alpha-germanium, O_{i}–B_{Ge} center, at the measured lattice, charge -1, C1 but nearly Cs symmetry, local vibrational mode: the 3rd highest of 5, mainly a stretch of Ge-B / r²SCAN / fraction of the mode's kinetic energy localized on the defect's B atom: 0.92 / kinetic energy fraction of the mode localized on a Ge neighbor at 2.15 Å from the defect B: 0.05 / fraction of the mode's kinetic energy localized on the defect's O atom: 0.02 / vibration angle of the defect's B atom from a ⟨111⟩ direction: 2 deg
MgZnO2 (Pmc21) with Hf on 12.5% of the Zn sites (2.6×10²¹ cm⁻³), ordered alloy, periodic array of neutral dopants, at the undoped r2SCAN lattice, no spin-orbit coupling / HSE06 on r2SCAN geometries (remark: not checked against measurements) / computed forbidden energy gap of the dopant-free host: 3.845 eV
(11-20) trigonal Ni2Al3 surface in No. 164, D513 structure, 16.0 Å slab, relaxed in the 1×1 cell, cut between atomic planes 2.00 Å apart, with Ni and Al outermost on both sides, for the outermost Al atom / r²SCAN / outward displacement from the ideal bulk position: 0.04 Å / in-plane displacement from the bulk position: 0.00 Å / Bader charge: 1.28 e / shortest Al-Ni interatomic distance: 2.424 Å
bare tetragonal SrTiO3(001), TiO2-ended, ordered monolayer of C6H6O (R-OH → RO* + H*, R = phenyl, H* on a surface anion), 4.95 molecules/nm², 3 per cell / optB88-vdW on rev-vdW-DF2 geometries (remark: not checked against measurements) / average reaction energy per adsorbate (uncoated surface and gas as reference, negative = favourable): -1.84 eV
6-atom Mn cluster on clean TiSi2(001) in the C54 structure, unreacted with the surface / r2SCAN+rVV10 (remark: this method missed its lab check; rests on an intact structure that is metastable against reacting with the surface; the program warned about an electronic state; the thin slab distorts; the surface is metastable, as it has a lower form) / relative energy of the upright or heaped isomer with respect to the flat-lying isomer: 0.45 eV
A-type lanthanum oxide, Si_{La}–N_{O} center, charge +3, spin 1/2, on the O site with 4 La at a mean 2.39 Å, about C1 symmetry, nucleus: La with 7 O at 2.30 to 2.86 Å, 3.63 Å from the atom with the most spin / HSE06 / Voronoi spin population of the atom: 0.003 electrons / p contribution to the site's PAW-sphere spin magnetisation: 0.001 electrons / f-orbital spin population in the atom's PAW sphere: 0.001 electrons
alpha-Al2O3 in R-3c, N on O's site next to interstitial Cu, charge +3, spin 3/2, about C1 symmetry, nucleus: Al with 5 O at 1.78 to 2.03 Å, 1 N at 1.99 Å and 1 Cu at 2.28 Å, 1.99 Å from the atom with the most spin / HSE06 (remark: the isotropic part lacks core polarization) / aluminum-27 A-tensor principal value closest to zero: -7.92 MHz / aluminum-27 A-tensor principal value ranked second by magnitude: -10.8 MHz / principal ²⁷Al hyperfine coupling of largest magnitude: -11.2 MHz
hexagonal tantalum disilicide in No. 180, Ca_{Si} center, chemical potentials bounded by the elemental phases or spontaneous vacancy formation, competing compounds not considered / optB86b-vdW on r2SCAN geometries (remark: not checked against measurements) / Ca impurity formation energy in the Ta-rich limit, referenced to bulk Ca: 2.45 eV / Ca impurity formation energy in the Si-rich limit, referenced to bulk Ca: 3.13 eV
amorphous gallium-zinc oxide (1:2 Ga:Zn), O atom (neighbours Zn at 1.97 Å (which has 4 O), Zn at 1.97 Å (4 O), Zn at 1.98 Å (4 O), Zn at 2.25 Å (4 O); 2.31 Å from the defect) at an O vacancy (charge 0; the missing O was bonded to 4 Zn; nearest metals Zn at 1.7 Å, Zn at 1.8 Å, Zn at 2.0 Å, Zn at 3.1 Å and Zn at 3.3 Å) / HSE06 ΔSCF on r2SCAN geometries (remark: not checked against measurements; a learned potential made the glass) / oxygen 1s core-level binding energy minus its mean value in the film without defects: -0.84 eV
cubic cobalt disilicide in No. 225, Cl randomly substituted for Co, 5.8 defects per 100 lattice sites, i.e. 17% of the Co sublattice / PBEsol (remark: many defects may have changed form on relaxing; not fully relaxed) / r.m.s. atomic displacement √⟨u²⟩ relative to the lattice sites: 0.37 Å / largest principal strain against the equal-volume perfect lattice in any cell, good to 2 points: 2.5 %
the aqueous cleavage of the W-O bond of WO2(OH)-OWO2OH (a cluster model of WO3) by acid hydrolysis with H3O⁺, 6 further explicit waters, etchant at 1 mol/L, hydrolysis / r2SCAN-D4/SMD//B3LYP-D4 (remark: this method missed its lab check; the change with temperature is unreliable; the metal has fewer neighbors than in many solids, so may react far more easily than its film; the metal may hold too few waters; ωB97M-V's barriers on metals are below measured ones; forms with a further bridge, which can be much lower, were left out) / base-10 logarithm of the per-bond Eyring rate in s⁻¹ at 80 °C and an etchant concentration of 1 mol L⁻¹: 4.8 / base-10 logarithm of the per-bond Eyring rate in s⁻¹ at 160 °C and an etchant concentration of 1 mol L⁻¹: 6.3
the gas-phase dissociative electron attachment e⁻ + GeMe2(CF3) → GeMe2⁻ + CF3 / CCSD(T)//ωB97X-D3(BJ) (remark: not checked against measurements) / thermochemical reaction threshold ΔE(0 K): 1.61 eV